First-principles data

Within DFT (LDA), RuPdNi$_2$Ge$_4$ (space group Pm) (under biaxial strain of -2.25% in the (001) plane, other dimensions fixed) is found to have a density of states within about 0.2 eV of the Fermi level of 0.285 states/eV per atom.

Within DFT-PBE, In5P3As2 (space group R3m) (remark: without LO-TO splitting) is found to have a highest zone-center phonon frequency of 310 cm-1.